Simulation summary

Task: estimate the DD-PBE0 on HSE06 geometries result for Ca on Hf's site next to interstitial Cu in monoclinic HfO2 (space group P21/c) (charge +2, spin 1/2, about C1 symmetry, nucleus: Hf with 7 O at 2.05 to 2.21 Å, 3.54 Å from the atom with the most spin, mean of 2 alike).
Answer: net spin on the atom (in its Voronoi cell) -0.004 electrons

Q: What does PBEsol on HSE06 geometries give for a defect pair of a B substitutional on Si and a Hf substitutional on Si (B(Si)–Hf(Si)) in α-quartz SiO₂ (space group No. 154) (charge 0, spin 1/2, about C1 symmetry, nucleus: Si with 4 O at 1.60 to 1.61 Å, 4.26 Å from the atom with the most spin)?
A: The net spin on the atom (in its Voronoi cell) is 0.001 electrons.

Task: estimate the hybrid DFT (HSE06) result for a defect pair of substitutional Zn and the Ni interstitial (Zn(Si)–Niᵢ) in c-Si (charge 0, spin 1, about C3v symmetry, nucleus: Si with 3 Si at 2.34 to 2.36 Å, 1 Ni at 2.49 Å and 1 Zn at 2.51 Å, 2.49 Å from the atom with the most spin, mean of 3 alike) (remark: the ground state is unsure).
Answer: net spin on the atom (in its Voronoi cell) 0.139 electrons, net s spin on the atom (in its PAW sphere) 0.010 electrons and net p spin on the atom (in its PAW sphere) 0.054 electrons

Task: estimate the DD-PBE0 on HSE06 geometries result for a Cd substitutional on Si (Cd(Si)) in β-Si₃N₄ (charge -1, spin 1/2, about Cs symmetry, nucleus: Si with 4 N at 1.64 to 1.77 Å, 3.61 Å from the atom with the most spin, mean of 2 alike).
Answer: net spin on the atom (in its Voronoi cell) 0.001 electrons